Simulation summary

Task: estimate the DFT (PBEsol) result for CrCo2CuN (chromium cobalt copper nitride) (space group #123) (on the lattice of CrCo2PdN).
Answer: computed band-gap energy 0.00 eV

Task: estimate the DFT (PBEsol) result for intermetallic Co7Rh (space group #44).
Answer: computed band-gap energy 0.00 eV

Task: estimate the HSE12s result for Ta3Ru2CN4 (space group P3m1).
Answer: computed band-gap energy 0.00 eV

Q: What does hybrid DFT (HSE06) give for NiCu6 (space group C2/m) (+1.5% uniaxial strain along [010], other dimensions held)?
A: The computed band-gap energy is 0.00 eV.

Task: estimate the rVV10 result for SbS (space group #186).
Answer: computed band-gap energy 0.00 eV

Q: What does DFT-LDA give for AgAuNiSn (space group P3m1) (at 2.5 GPa)?
A: The computed band-gap energy is 0.00 eV.

Q: What does DFT-LDA give for LiMnAs (lithium manganese arsenide) (space group #129) (+1% biaxial strain in the (100) plane, other dimensions held) (remark: doubtful: the gap is so narrow that the bands may be crossed or inverted)?
A: The computed band-gap energy is 0.12 eV.

Q: What does hybrid DFT (HSE06) give for ordered Sn0.5Ge0.5Se (space group #166) (+1% uniaxial strain along [11-20])?
A: The computed band-gap energy is 0.00 eV.

Task: estimate the hybrid DFT (HSE06) result for SnSTe (space group R-3m).
Answer: computed band-gap energy 0.00 eV

Q: What does hybrid DFT (HSE06) give for Fe5CoPd2Ni2 (space group P4/mmm) (-1% biaxial strain in the (001) plane) (remark: doubtful: it relaxed to a cell whose proportions differ from the given one's by over 8%)?
A: The computed band-gap energy is 0.00 eV.

Task: estimate the DFT (r2SCAN) result for intermetallic AgLi2LaBi2 (space group #164) (on the lattice of NaLi2LaBi2).
Answer: computed band-gap energy 0.36 eV

Q: What does DFT-LDA give for CrAs2 (space group P63/mmc)?
A: The computed band-gap energy is 0.00 eV.